DFT results

chalcopyrite-type LiPN<sub>2</sub>, (110) surface, film thickness 9.7 Å by DFT (PBE) => electron affinity χ 3.17 eV
Ga3AlN4 (Cm), (010) surface, 4.7 Å film by DFT-LDA => electron affinity χ 4.25 eV